[hybrid DFT (HSE06)] m-HfO₂, Se dopant on an O site (SeO), on O bonded to 3 Hf at 2.08 Å on average, magnetization 1 μB per cell at charge +3 and 0 μB per cell at charge +2 (remark: it has rearranged away from the named sites; one charge is never the lowest (negative U); the host also self-traps holes; such barriers missed their lab check, and real ones can be far lower): classical h⁺ capture barrier (CCD curve crossing, q_initial = +2) = 0.01 eV, Marcus barrier for hole capture in charge state +2 = 0.01 eV